DFT results

B impurity at the bcc Mo Σ9 (221)[11̄0] symmetric tilt GB, interstitially segregated, 3.36 solute atoms per square nanometre by r²SCAN (remark: the solute changed the boundary's structure) → shortest B–Mo interatomic distance 2.25 Å, q_Bader(B solute) -0.89 e, expansion normal to the boundary relative to the clean boundary 0.17 Å